DFT results

With r²SCAN+rVV10, we obtain for a rutile TiO2 supercell (16 formula units) with 1 In and 1 V substituting for Ti atoms (lowest arrangement found, stress-free, space group Cm) (remark: not checked against measurements) an effective number of neighbours coordinating indium of 6, a maximum displacement d_max of In from its ideal site of 0.05 angstrom, an average bond length dav of V of 1.794 angstrom, a smallest nearest-neighbor distance around V of 1.732 angstrom, an effective number of neighbours coordinating vanadium of 4.3 and a maximum displacement d_max of V from its ideal site of 0.24 angstrom.